DFT results

- tetragonal (P42/nmc) phase of Hf0.5Zr0.5O2 doped with Mg on 3.12% of cation sites, with 1.56% of the O sites vacant for charge compensation, stress-free, one quasi-random Zr16Hf15MgO63 cell: r2SCAN (remark: not checked against measurements) computed band gap E_g (counting any defect levels) 4.65 eV
- fcc Rh(111)/bcc Ta(110)/fcc Rh(111) sandwich with 7 atomic layers of Ta, listed from the bottom up, matched at 11:9:11 surface cells, strained by up to 0.4%, each crystal's close-packed rows turned from the last one's by 5° then 5°, the two leads aligned: PBEsol + Landauer transport (remark: the same calculation in r2SCAN missed its lab check on sharp joins of pure metals; an idealized interface) resistance-area product 1.46 fΩ m², average probability of electron reflection 76.2 %, Landauer conductance per unit cross-sectional area 0.5231 ×10¹⁵ S/m²
- underdense amorphous InGaZnO4 of density 4.75 g/cm³, Ga atom (bonded to 4 O; 3.92 Å from the defect) at an O vacancy (charge 0; the missing O was bonded to 1 Ga and 2 Zn; nearest metals Ga at 1.5 Å, Zn at 1.7 Å, Zn at 2.8 Å, In at 3.1 Å and Ga at 3.6 Å): LAK on r²SCAN geometries (remark: such values missed their lab check; a learned potential made the glass) NQCC C_Q for Ga-71 32.4 MHz
- Br-covered Ag(100) at a coverage of 12.0 Br atoms/nm², starting from the clean surface, removal of one surface atom as AgBr(g), 1.33 nm² cell: r²SCAN+rVV10 (remark: not checked against measurements; a rebuilt layer, which a real surface needn't reach; an upper bound) removal energy of the most easily removed site found, with surface species providing any ligands 2.56 eV